We ran HSE06@PBE on a nanosheet of GaSbBr<sub>6</sub> (+1.5% in-plane biaxial strain) and found that its ionization potential is 7.3 eV.

We ran DFT-r2SCAN on a nanosheet of ordered Hf<sub>0.5</sub>Ti<sub>0.5</sub>S<sub>3</sub> (-1% in-plane biaxial strain) (remark: doubtful) and found that its ionization potential is 5.9 eV.

When a nanosheet of SnSSe is calculated with DFT-PBE (remark: doubtful), the ionization potential is 5.6 eV.

When a nanosheet of TiPtS<sub>3</sub>Se (constrained to the SnPtS<sub>3</sub>Se lattice) is calculated with DFT (LDA) (remark: doubtful), the ionization potential is 6.3 eV.